Computed values

According to DFT-r2SCAN, As substituting for S (site 3 of 8) in NbWS4 (R3m) (1 in 24) (remark: doubtful: it includes the strain energy of another functional's geometry) has a substitution energy of 2.32 eV. At the DFT-PBEsol level, a Co atom occupying a Ni lattice site in VNi₂Al (Fm3̄m) (1 out of 16) shows a substitution energy of 0.04 eV. At the DFT-HSE06 level, an I atom occupying a Te lattice site (next to 3 Cu and 1 Ga) in copper gallium telluride (P3m1) (1 out of 18) (remark: doubtful: it includes the strain energy of another functional's geometry) shows a substitution energy of 0.42 eV. According to BLYP, an Y atom occupying a Lu lattice site in pyrochlore lutetium stannate (1 out of 8) (remark: doubtful: it includes the strain energy of another functional's geometry) has a substitution energy of -0.47 eV. At the DFT-HSE06 level, B substituting for C in Ge2Si5C (Amm2) (1 in 4) shows a substitution energy of -1.30 eV. At the DFT-r2SCAN level, a Bi atom occupying a vanadium lattice site in trivanadium tetrasulfide (P6₃/m) (1 out of 12) shows a substitution energy of 4.74 eV. At the rMS-RPBEl level, a Cr atom occupying a Ni lattice site in CaF2-type nickel disilicide (1 out of 16) (remark: doubtful: it includes the strain energy of another functional's geometry) shows a substitution energy of 0.53 eV. At the PET-OMat-S (machine-learned potential) level, a Fe atom occupying a Pt lattice site in moncheite (platinum ditelluride) (1 out of 9) shows a substitution energy of 1.00 eV. At the MS-B86bl level, a Hf atom occupying a U lattice site in UIr₂Si₂ (I4/mmm) (1 out of 6) (remark: doubtful: it includes the strain energy of another functional's geometry) shows a substitution energy of -0.64 eV. According to DFT (LDA), an Ir atom occupying a Ca lattice site in K2NiF4-type dicalcium silicate (1 out of 10) (remark: doubtful: it includes the strain energy of another functional's geometry) has a substitution energy of 9.46 eV. According to DFT-PBEsol, Cu substituting for Zn (3-fold site) in Y2Zn5Si (P21/m) (1 in 20) has a substitution energy of 0.20 eV. According to DFT-r2SCAN, an As atom occupying a Se lattice site (site 1 of 4) in Sn₃Ge₅Se₅Te₃ (Cm) (1 out of 10) (remark: doubtful: it includes the strain energy of another functional's geometry) has a substitution energy of 1.36 eV.